DFT results

| crystal | space group | system | functional | result |
|---|---|---|---|---|
| TmRbBr4 | C2/c | - | r2SCAN+rVV10 | average volume per atom 43.3 Å3/atom |
| C16 Al2Cu | - | - | r2SCAN | net magnetization 0.00 μB/atom |
| Mo2LaSi2C | P4/mmm | - | r2SCAN | average volume per atom 16.4 Å3/atom |
| CaVO2 | R-3m | (10-14) surface | r2SCAN+U | energy of adsorption E_ad of H bound to an anion 1.42 eV |
| Zn2GeSiN4 | P21 | (001) surface, against: GaN | band alignment in G0W0 (on r2SCAN's bands) | quasiparticle ionisation energy (IE) from G_0W_0 7.65 eV; G0W0 electron affinity 3.16 eV; ΔE_c relative to GaN (G0W0) 0.31 eV; hole barrier height Φ_h from GaN (G0W0) 0.63 eV; minimum carrier injection barrier from GaN in G0W0 0.31 eV |
| Ba8Sr7TcO2(O2)15 | P1 | - | r2SCAN | average volume per atom 15.8 Å3/atom |
| Ti3SiC2 | P63/mmc | (10-10) surface plane | the study of adsorption in HSE06+D4 (starting from r2SCAN's structures) | chlorine adsorption energy E_ads at the HSE06-D4 level -2.13 eV |
| BeTl2GeTe4 | I-42m | - | r2SCAN | average volume per atom 30.5 Å3/atom |